Simulation summary

cuprite (copper(I) oxide) by vdW-DF-cx -> lowest optical phonon at the zone centre (negative if imaginary) 68.63 cm⁻¹